InAl3N4 [P-43m] (at a pressure of 3 GPa) was studied in PBE, where its unit cell dimension a equals 4.532 Å, its ρ_calc equals 4.490 g cm⁻³, its average nearest-neighbor distance equals 1.942 Å, its shortest In–X distance (X in the first shell) equals 2.118 Å, its longest In bond length in the first coordination shell equals 2.118 Å and its volume change equals -1.660 %.